| Compound | Case | Method | Remark | Result |
|---|---|---|---|---|
| freestanding (001)-oriented monoclinic HfO$_2$ (P21/c) thin film with a thickness of 6 cation layers | NH groups replacing surface oxygen one for one, 1 per 26 Å² on each face | HSE06 on r²SCAN+rVV10 geometries | not checked against measurements; sensitive to the arrangement of H | magnitude of the difference between its faces' vacuum levels 0.00 eV; change in ionisation energy from the bare film (from the bulk band edge, mean of both faces) -1.03 eV |
| freestanding (100)-oriented tetragonal Hf$_{0.5}$Zr$_{0.5}$O$_2$ (P42/nmc) thin film with a thickness of 8 cation layers | 1 NH-for-O substitution(s) per 37 Å² surface cell on each side, layer-by-layer Hf/Zr ordering, indices of the 3.6 × 3.6 × 5.2 Å bulk cell | PBEsol on r²SCAN+rVV10 geometries | not checked against measurements; the film left that phase as it relaxed, and what it became depends on the search; sensitive to the arrangement of H | magnitude of the difference between its faces' vacuum levels 0.00 eV |
| a free-standing (100) film of 6 cation layers cut from antipolar orthorhombic (Pbca) ZrO2 | indexed on a 10.1 × 5.3 × 5.1 Å cell, with 2 NH3 taken up on each face per 27 Å² cell | PBEsol on r²SCAN+rVV10 geometries | not checked against measurements; sensitive to the arrangement of H | magnitude of the difference between its faces' vacuum levels 0.00 eV |